Within LDA, Mn2CoAl (P4mm, tetragonal) is found to have a N(E) within ~0.2 eV of EF of 1.085 states/eV per atom, an average band velocity magnitude at EF of 1.603 10⁵ m/s, a spin polarization P close to the Fermi level of 27.22 % and a largest atomic spin magnetic moment of 2.703 Bohr magnetons.